Simulation summary

Q: What does DFT (r2SCAN) give for HoMnAl (No. 74)?
A: The density is 6.94 g/cm³, the energy above competing phases is -16 meV/atom and the states at Fermi level is 0.79 per eV per atom.

Q: What does DFT (r2SCAN) give for YCu6O8I (No. 225)?
A: The density is 6.10 g/cm³, the energy above competing phases is -3 meV/atom, the cohesive energy is 4.44 eV/atom and the states at Fermi level is 0.21 per eV per atom.

Task: estimate the DFT (r2SCAN) result for Tb3GaTe2 (No. 12).
Answer: density 7.75 g/cm³, energy above competing phases 13 meV/atom and states at Fermi level 0.23 per eV per atom

Task: estimate the r²SCAN+rVV10 result for Zn2BeO3 (No. 36).
Answer: density 5.33 g/cm³, energy above competing phases 17 meV/atom and cohesive energy 4.73 eV/atom

Q: What does DFT (r2SCAN) give for Mg2Ni3Zn (R-3m)?
A: The density is 5.97 g/cm³, the energy above competing phases is 5 meV/atom, the cohesive energy is 3.35 eV/atom and the states at Fermi level is 0.73 per eV per atom.

Q: What does DFT (r2SCAN) give for Cs2Zn3F8 (Cmmm)?
A: The density is 5.48 g/cm³, the energy above competing phases is 53 meV/atom and the cohesive energy is 3.68 eV/atom.

Q: What does r²SCAN+rVV10 give for PuBr3-type dysprosium(III) chloride?
A: The density is 4.76 g/cm³ and the energy above competing phases is -792 meV/atom.
In experiments on DyCl3 (C2/m), the density is 3.67 g/cm³ (273 K).

Q: What does rev-vdW-DF2 give for KCuSe2 (No. 47)?
A: The density is 4.02 g/cm³, the energy above competing phases is 44 meV/atom and the states at Fermi level is 0.22 per eV per atom.